Simulation summary

Crystal  Space group  System  Method  Remark  Result  experiment
Heusler Co<sub>2</sub>MnGa  -  ε<sub>biax</sub> = +3.6% in the (001) plane  rMGGAC  -  density of states within about 0.2 eV of the Fermi energy 0.907 states/eV per atom; average v<sub>F</sub> 2.477 10⁵ m/s; spin polarization P close to the Fermi level -31.87 %; maximum spin magnetic moment on a single atom 3.260 μB  unstrained Co2MnGa (L21, Fm-3m): ordered moment = 3 μB (for Mn)
Zr<sub>2</sub>InN MAX phase  -  -  DFT (PBEsol)  -  density of states within about 0.2 eV of the Fermi energy 0.410 states/eV per atom  -
Co<sub>4</sub>CuPt<sub>3</sub>  Cm  -  MS-B86bl  -  density of states within about 0.2 eV of the Fermi energy 0.631 states/eV per atom; spin polarization P close to the Fermi level -52.21 %; maximum spin magnetic moment on a single atom 2.014 μB  -
Y<sub>2</sub>ZrIr<sub>3</sub>  P4/mmm  ε<sub>biax</sub> = +2% in the (001) plane  v2-sregTM  doubtful  density of states within about 0.2 eV of the Fermi energy 0.631 states/eV per atom  -
MgTi4Co5  P4/mmm  -  DFT-LDA  doubtful  density of states within about 0.2 eV of the Fermi energy 0.989 states/eV per atom; maximum spin magnetic moment on a single atom 0.000 μB  -
Nb<sub>5</sub>WCo<sub>4</sub>  P4/mmm  +0.75% axial strain in the [001] direction  r2SCAN+SOC  -  density of states within about 0.2 eV of the Fermi energy 1.083 states/eV per atom  -
Co2Si  P63/mmc  -  DFT (PBEsol)  -  density of states within about 0.2 eV of the Fermi energy 0.886 states/eV per atom  -
HfTi<sub>3</sub>C<sub>2</sub>N<sub>2</sub>  R-3m  -  PBEsol+SOC  -  density of states within about 0.2 eV of the Fermi energy 0.324 states/eV per atom  -
Ag2Te2Se  C2/m  -  DFT (PBEsol)  -  density of states within about 0.2 eV of the Fermi energy 0.526 states/eV per atom  -
3R-Ta2CS2  R-3m  +2% biaxial strain in the (0001) plane  HSE06+D3(BJ)  -  density of states within about 0.2 eV of the Fermi energy 0.241 states/eV per atom; strain energy E<sub>s</sub> 14.04 meV per atom; half-trace of the in-plane stress tensor (compression negative) 7.319 GPa  -
PbSiGe<sub>2</sub>  Pmm2  -  rMS-RPBEl  -  density of states within about 0.2 eV of the Fermi energy 0.080 states/eV per atom  -
Li<sub>3</sub>BiSe<sub>4</sub>  I4/mmm  -  DFT (r2SCAN)  -  density of states within about 0.2 eV of the Fermi energy 0.841 states/eV per atom  -
NaCu<sub>4</sub>S<sub>4</sub>  P-3m1  -  DFT (PBEsol)  -  density of states within about 0.2 eV of the Fermi energy 0.254 states/eV per atom  -
TiMoTaC<sub>3</sub>  P3m1  -3% axial strain in the [0001] direction  hybrid DFT (HSE06)  -  density of states within about 0.2 eV of the Fermi energy 0.258 states/eV per atom  -
Te<sub>3</sub>Se<sub>4</sub>  C2/m  at a pressure of 1.5 GPa  PBEsol+D3  -  density of states within about 0.2 eV of the Fermi energy 0.152 states/eV per atom  -
PuRh<sub>3</sub>  Pm-3m  ε<sub>biax</sub> = +3% in the (110) plane  DFT (PBEsol)  -  density of states within about 0.2 eV of the Fermi energy 4.285 states/eV per atom; average v<sub>F</sub> 0.977 10⁵ m/s; strain energy E<sub>s</sub> 27.74 meV per atom; half-trace of the in-plane stress tensor (compression negative) 9.777 GPa  -
CaIn<sub>2</sub>Sb  P4/mmm  at a pressure of 3 GPa  r2SCAN+rVV10+SOC  -  density of states within about 0.2 eV of the Fermi energy 0.397 states/eV per atom  -
MnFe5Pd2  Pmmm  -  r2SCAN-L  -  density of states within about 0.2 eV of the Fermi energy 0.708 states/eV per atom; spin polarization P close to the Fermi level -61.79 %; maximum spin magnetic moment on a single atom 3.711 μB  -
UPtIn  P-62m  ε<sub>biax</sub> = +4.5% in the (10-10) plane  DFT (r2SCAN)  -  density of states within about 0.2 eV of the Fermi energy 1.016 states/eV per atom; spin polarization P close to the Fermi level 49.96 %; maximum spin magnetic moment on a single atom 2.469 μB  -
YGa3  Pm-3m  -  DFT (PBEsol)  -  density of states within about 0.2 eV of the Fermi energy 0.403 states/eV per atom; average v<sub>F</sub> 7.625 10⁵ m/s  -
Hf<sub>5</sub>Te<sub>4</sub>  I4/m  -  DFT (r2SCAN)  -  density of states within about 0.2 eV of the Fermi energy 0.533 states/eV per atom  -
SrCuBi  P-6m2  -  hybrid DFT (HSE06)  -  density of states within about 0.2 eV of the Fermi energy 0.119 states/eV per atom; Hill-averaged shear modulus G<sub>H</sub> 27.15 GPa; E<sub>Hill</sub> 67.35 GPa; c<sub>11</sub> 102.3 GPa; c<sub>12</sub> 35.14 GPa; c<sub>13</sub> 12.81 GPa  -
NpRh<sub>2</sub>Ge<sub>2</sub>  I4/mmm  -  hybrid DFT (HSE06)  -  density of states within about 0.2 eV of the Fermi energy 0.328 states/eV per atom; spin polarization P close to the Fermi level 6.93 %; maximum spin magnetic moment on a single atom 3.815 μB  -
Sc<sub>4</sub>Sb<sub>3</sub>Se  Cmmm  ε<sub>biax</sub> = +1% in the (001) plane  DFT (PBEsol)  -  density of states within about 0.2 eV of the Fermi energy 0.328 states/eV per atom; strain energy E<sub>s</sub> 1.953 meV per atom; half-trace of the in-plane stress tensor (compression negative) 1.365 GPa  -